{"compound": "non-crystalline InGaZnO₄", "system": "In atom (bonded to 5 O; to 6 O without the defect; 2.34 Å from the defect) at an O vacancy holding one H (charge +1; as H on metal; the missing O was bonded to 3 In and 1 Ga; nearest metals In at 2.1 Å, In at 2.2 Å, Ga at 2.3 Å, In at 2.3 Å and Ga at 3.3 Å)", "method": "r2SCAN meta-GGA", "remark": "not checked against measurements; a learned potential made the glass; without the cell's charged background, about 0.2 eV higher per unit of positive charge; with the core hole its sign may differ", "initial-state ΔBE(In 1s) vs. the In mean in the defect-free film [eV]": 0.74, "In 1s binding energy shift in the initial-state approximation, relative to the same atom without the defect [eV]": 0.33}